DFT results

r²SCAN gives Y3LaO6 [No. 146] a ρ_calc of 5.48 g cm⁻³, an energy relative to competing phases of 50 meV per atom and an atomisation energy per atom of 7.11 eV atom⁻¹.